Formula, Case, Functional, Remark, Result
(110) face of silicon whose topmost atoms each carry a single hydrogen atom, "F atom (in CHF2; bonded to C; one of 2 alike) of reacted CF2 (turned into CHF2 (with H from the slab, on Si)), surface coverage 0.80 nm⁻²", HSE06 ΔSCF on r2SCAN+rVV10 geometries, other products may be lower, "F 1s BE (vs. E_vac of the adsorbate-free surface, one-point calibration to experiment) 691.10 eV"
"clean (010) face of orthorhombic NiSi (Pnma, shortest axis b)", "F atom (bonded to Si of the surface) of reacted CF3 (split into CF2 (on Si) and F (on Si)), surface coverage 0.89 nm⁻²", RPBE ΔSCF on r2SCAN+rVV10 geometries, "its lab check passed, but had no case like this; the thin slab distorts; the surface is metastable, as it has a lower form; other products may be lower", BE(F 1s) relative to the Fermi edge with single-line experimental calibration 684.87 eV
adsorbate-free Ru(0001), "F atom (bonded to W, and to Ru of the surface; F-W 2.14 Å, F-surface Ru 2.22 Å) of intact adsorbed WF6, surface coverage 0.99 nm⁻²", r2SCAN ΔSCF on r2SCAN+rVV10 geometries, "its lab check passed, but had no case like this", BE(F 1s) relative to the Fermi edge with single-line experimental calibration 683.06 eV
"silylated SiO₂ (α-cristobalite, (101) face) with 2.4 –OSi(CH₃)₃ and 2.4 residual OH per nm²", "F atom (bonded to Si of the surface) of reacted XeF2 (split into Xe (with no bond to the surface), F (on Si) and CH3F (with CH3 from the slab, with no bond to the surface)), surface coverage 0.61 nm⁻²", r2SCAN ΔSCF on r2SCAN+rVV10 geometries, "its lab check passed, but had no case like this; one of several forms of this termination; other products may be lower", "F 1s BE (vs. E_vac of the adsorbate-free surface, one-point calibration to experiment) 691.24 eV"